Calculated properties

We ran DFT-r2SCAN on knebelite (MnFeSiO4) and found that its magnetization M is 0.00 μB per atom.
When ScIn3O3 in C2/m, monoclinic is calculated with DFT-r2SCAN, the E_form is -1.80 eV/atom.
When MgScNH2 in P3m1, trigonal is calculated with DFT-HSE06, the calculated lowest direct bandgap is 3.59 eV.
When Ti2FeNi in Fm-3m (no spin) is calculated with DFT-r2SCAN, the incompressibility is 189 GPa.
We ran DFT-r2SCAN on KBaNbMoO6 in P-43m, cubic (remark: the magnetic order is undecided) and found that its magnetization M is 0.03 μB per atom.
When the (10-10) facet of NaBaAs in P6_3/mmc, hexagonal is calculated with DFT-r2SCAN, the surface energy is 0.49 J m-2.
When Na2Mn3SiO6 in P31m, trigonal is calculated with DFT-HSE06, the E_form is -2.17 eV/atom.
We ran r2SCAN+U on HfWO4 in Pmc2_1, orthorhombic (remark: the magnetic order is undecided) and found that its site magnetic moment (max.) is 0.96 μ_B, its magnetization is 0.29 T and its min(E_non-FM) − EFM is 0.0 meV per magnetic atom.
When Ti3CrFe2N in Fd-3m is calculated with DFT-r2SCAN, the E_form is -0.64 eV/atom.
We ran r2SCAN+U on YFeSc2O6 in Pnma, orthorhombic and found that its D_calc is 4.26 g/cm^3.
When CuFeSeS in I212121 is calculated with r2SCAN+rVV10, the D_calc is 4.98 g/cm^3, the energy relative to competing phases is 16 meV atom⁻¹ and the cohesive energy of the solid is 4.14 eV/atom.
We ran r2SCAN+rVV10 on Cr2IrSe5 in P2_1/m, monoclinic (remark: the magnetic order is undecided) and found that its site magnetic moment (max.) is 3.01 μ_B, its magnetization is 0.00 T, its absolute value of the spin polarization at EF is 0.00 % and its min(E_non-FM) − EFM is -2 meV per magnetic atom.